{"compound": "Si-I", "system": "point defect Mg_{Si}, charge 0, spin 1, about C3v symmetry, nucleus: Si with 4 Si at 2.35 to 2.36 Å, 5.81 Å from the atom with the most spin, mean of 6 alike", "method": "DD-PBE0 on HSE06 geometries", "Voronoi spin population of the atom [electrons]": 0.016}